fluorinated anatase TiO2(101), with 5.2 terminal F and 5.2 bridging F per nm², surface Ti atom (bonded to 2 F and 3 O, and to 2 O of the adsorbate; 1.0 Å below the adsorbate-free surface's top heavy atom) beside intact adsorbed acetylacetone (enol), coverage 0.86 per nm²
functional: HSE06 ΔSCF on r²SCAN+rVV10 geometries
remark: its lab check passed, but had no case like this; its calibration, in a metal, may not carry over; a bond of the surface opens; less sure, as electrons probably drifted into a level that the hole pulls down; functionals disagree widely; less sure for a transition metal in a compound
core-level Ti 2p3/2 binding energy (from the vacuum level of the adsorbate-free surface, calibrated to one measured line): 466.38 eV

α-cristobalite SiO2(101) with a single-silanol density of 4.9 nm⁻², band of the bend of CH bonded to two C and Ir (mixed with the Si-O stretch of OH bonded to Si; the 3rd highest in wavenumber of 5 such; one mode per cell) at the reacting site after the step O-H* + Ir(MeCp)(chd) → O-Ir(chd)* + MeCpH (chd = 1,3-cyclohexadiene), 1.6 nm² cell
functional: GGA-PBEsol
remark: not checked against measurements; the product may have lower forms; rough, from few k-points
infrared intensity (per cell, summed over both in-plane directions): 20 km/mol

borosilicate glass with four B to 15 Si (modelled as Si30B8O72), one NH3 molecule, at one cell's bottleneck, in a ring of 7 Si and 7 O atoms, centred 1.85 Å from the nearest atom of the undisturbed glass, closest contact H to O 2.01 Å
functional: rev-vdW-DF2 on r²SCAN+rVV10 geometries
remark: not checked against measurements; the glass is a bond-switching model; a lower path may be missing
barrier to permeation (highest point of the easiest path through the glass, relative to the free gas): 0.64 eV
barrier to diffusion (highest point of the easiest path through the glass, relative to the lowest site): 1.64 eV

gallium nitride GaN, Ca substitutional on Ga neighboring an interstitial F atom, charge -1, spin 1/2, about C1 symmetry, nucleus: Ca with 1 F at 2.19 Å and 4 N at 2.22 to 2.40 Å, part of the defect, 2.4 Å from the atom with the most spin
functional: PBEsol on HSE06 geometries
net spin on the atom (in its Voronoi cell): 0.029 electrons

S at the (11-23)[1-100] symmetric tilt grain boundary in hcp Ru, 1.21 solute atoms per nm²
functional: GGA-PBEsol
remark: the same calculation in r2SCAN missed its lab check
segregation energy from its most stable site in bulk Ru (negative if bound) (most stable site): -2.15 eV

a-GaZnO (Ga:Zn = 5:1), Ga atom (bonded to 4 O and 1 H; to 4 O without the defect; 1.87 Å from the defect) at interstitial H (charge -1; as H on metal; nearest metals Ga at 1.7 Å, Ga at 1.9 Å, Ga at 2.7 Å, Ga at 3.3 Å and Ga at 3.4 Å)
functional: HSE06 on r²SCAN geometries
remark: such values missed their lab check; a learned potential made the glass; usually not the lowest form at this charge
quadrupole coupling C_Q of ⁷¹Ga: 15.5 MHz

wurtzite AlN (P63mc), Ge on Al's site next to a vacancy of Al, charge +1, spin 3/2, about Cs symmetry, nucleus: Al with 4 N at 1.87 to 1.89 Å, 1.88 Å from the atom with the most spin, mean of 2 alike
functional: PBEsol on HSE06 geometries
remark: the sign means little, as η is near 1
quadrupole coupling eQVzz/h of ²⁷Al: -2.82 MHz

initially unpassivated silver (111) surface with fluorine adsorbed to an areal density of 13.9 atoms/nm², reaction HF(g) → F(surface) + 1/2 H2(g), 0.86 nm² cell
functional: RPBE//r²SCAN+rVV10
remark: r2SCAN+rVV10 missed its lab check; a rebuilt layer, which a real surface needn't reach
mean reaction energy (from zero up to this coverage): 0.74 eV

amorphous InGaZnO4 bearing OH, reconstructed and then loaded with 5.2 HF per square nanometre, recoil ejection of F from the surface, kick along the outward normal to the F atom, which has 1 F-Zn bond to the surface and lies 0.69 Å below the highest atom, 1.16 nm² cell at 0 K, one trajectory after a recoil of 6.383 eV
functional: r²SCAN molecular dynamics
remark: the fragment may still share charge with the slab where its flight was stopped; a learned potential made the glass
magnetic moment within the F's atomic spheres (at 56.75 fs): 0.28 μB
magnetic moment within the F's atomic spheres (at 67.25 fs): 0.34 μB
magnetic moment within the F's atomic spheres (at 79.25 fs): 0.40 μB

surface reaction Ir(acetylacetonate)* + H* → Ir* + acetylacetone* on Ir(100), Hacac: acetylacetone (enol), acac: acetylacetonate
functional: rev-vdW-DF2
remark: the saddle is only one stage's, and another may be higher; DFT didn't follow the whole path
Ir-O distance in the transition state (breaking bond): 3.39 Å
O-H distance in the transition state (forming bond): 1.00 Å
magnitude of the transition state's imaginary frequency (rigid slab): 36 cm-1
net Bader charge on the adsorbate in the transition state: -0.15 e
zero-point correction to the forward barrier: 0.14 eV

YAG (Y3Al5O12) (Ia-3d, No. 230), Rh substitutional on Y
functional: HSE
remark: a further charge may be stable
lowest stable charge: -2 e

ordered Hf0.5Zr0.5O2 (Pc, No. 7), W substitutional on Hf neighboring an O self-interstitial, polar orthorhombic phase, Hf and Zr in alternate (001) planes, charge -1, spin 1/2, about C1 symmetry, nucleus: W with 7 O at 1.85 to 2.24 Å, part of the defect and with the most spin
functional: PBEsol on HSE06 geometries
remark: transition-metal guests' couplings missed their lab check; much of the isotropic part may be the PAW potential's error; the PAW potential made test molecules' isotropic parts too large; the orbital term is left out, and may be large; the isotropic part lacks core polarization
isotropic ¹⁸³W hyperfine coupling a: -100 MHz